crystal & method & remark & interstitial B migration energy along [1-10] [eV] & interstitial B migration energy along [11-1] [eV] \\
\hline
B diffusion along the fcc Ir Σ3[1-10](112) STGB & DFT (PBEsol) & the same calculation in r2SCAN missed its lab check & 1.19 & 3.91 \\